DFT results

zinc-blende boron nitride, Mn-for-B substitution, charge 0, spin 2, about D2d symmetry, nucleus: N with 3 B at 1.50 to 1.54 Å and 1 Mn at 1.81 Å, 1.81 Å from the atom with the most spin, mean of 4 alike by r2SCAN on HSE06 geometries (remark: the ground state is unsure; in a test radical the isotropic part was over 25% off the all-electron value) => ¹⁴N isotropic hyperfine coupling constant 0.17 MHz, dipolar hyperfine coupling T of ¹⁴N (A∥ = A_iso + 2T) 0.90 MHz
aluminum nitride, Hf–Mg defect pair (Hf_Al–Mg_Al), charge +1, spin 1/2, about Cs symmetry, nucleus: N with 4 Al at 1.89 to 1.90 Å, 2.89 Å from the atom with the most spin by HSE06 => ¹⁴N isotropic hyperfine coupling constant 2.60 MHz, dipolar hyperfine coupling T of ¹⁴N (A∥ = A_iso + 2T) 3.48 MHz, e²Qq/h (¹⁴N) 0.43 MHz, quadrupolar asymmetry parameter ηQ 0.07, net spin within the atom's Voronoi cell 0.062 electrons, PAW-sphere s spin population of the atom 0.002 electrons
gallium nitride, In–vacancy defect pair (In_Ga–V_N), charge +2, spin 1/2, about Cs symmetry, nucleus: N with 3 Ga at 1.92 to 1.95 Å and 1 In at 2.11 Å, 2.11 Å from the atom with the most spin by PBEsol on HSE06 geometries => ¹⁴N isotropic hyperfine coupling constant 4.13 MHz, dipolar hyperfine coupling T of ¹⁴N (A∥ = A_iso + 2T) 2.48 MHz, e²Qq/h (¹⁴N) 0.71 MHz, net spin within the atom's Voronoi cell 0.049 electrons